Q: What does DFT (r2SCAN) give for tetragonal titanium trialuminide [I4/mmm]?
A: The plasma energy in r2SCAN is 3.35 eV, the resistivity at 300 K of a square wire 8 nm wide in r2SCAN is 31.9 μΩ cm, the phonon-limited resistivity at 77 K by Ziman's formula in r2SCAN is 0.94 μΩ cm, the rise of the phonon-limited resistivity with temperature at 300 K in r2SCAN is 0.42 % per K, the Drude lifetime of the electrons at 300 K in r2SCAN is 31.6 fs and the ratio of the highest to the lowest resistivity by direction in r2SCAN is 2.52.

Task: estimate the r2SCAN+rVV10 result for LiNbI2Cl6 [P2/m].
Answer: net magnetic moment 0.0 μB per atom

Task: estimate the hybrid DFT (HSE06) result for scheelite-type holmium chromate (remark: 4f levels left out).
Answer: calculated band gap 1.9 eV

Task: estimate the r2SCAN+rVV10 result for trigonal Rb₂LiAlH₆ [P3̄m1].
Answer: formation energy -0.4 eV per atom

Q: What does DFT (r2SCAN) give for orthorhombic ordered Hf₀.₅Ti₀.₅Si [Amm2]?
A: The resistivity at 300 K is 16 μΩ cm.

Task: estimate the r2SCAN+rVV10 result for orthorhombic RbSn₃As₃ [Pnma].
Answer: net magnetic moment 0.0 μB per atom

Task: estimate the DFT-PBEsol result for LaZn2 [Imma].
Answer: coherence length without defects 68 nm, product of λ and the phonons' mean square energy 102 meV², spread of the superconducting gap over the Fermi surface 24 %, London penetration depth without defects 70 nm and logarithmic mean energy of the phonons that couple 9.3 meV

When CdAl2S4 (I-4) is measured, the band gap is 4.2 eV (tetragonal, approximate) and the density is 3.06 g/cm³ (thiogallate).
Task: estimate the hybrid DFT (HSE06) result for defect chalcopyrite CdAl2S4 [I-4].
Answer: calculated least direct gap 3.95 eV, density 3.03 g/cm³ and energy above competing phases -34 meV/atom